Calculated properties

## Fe₂Co₃Al (No. 164)
MACE-MPA-0 (machine-learned potential) results
incompressibility: 214 GPa

## YRu₂Hg₃ (No. 191), in the unit cell of YRu₂Zn₃
HSE06 results
incompressibility: 314 GPa

## Ta₇Ag₆ (No. 166)
PET-OMAD-S (machine-learned potential) results
incompressibility: 185 GPa

## Ti₂SiMoC₄ (No. 156)
MACE-MPA-0 (machine-learned potential) results
incompressibility: 169 GPa

## Ti₄Ir₂Si₃Ge (No. 38)
MACE-MPA-0 (machine-learned potential) results
incompressibility: 174 GPa

## BaPb (No. 2), in the unit cell of BaGa
SevenNet-0 (machine-learned potential) results
incompressibility: 45 GPa

## ZrPd2Cu (I4/mmm)
SevenNet-l3i5 (machine-learned potential) results
incompressibility: 154 GPa

## Hf₅SSe₉ (No. 156)
r²SCAN+D3(BJ) results
incompressibility: 35 GPa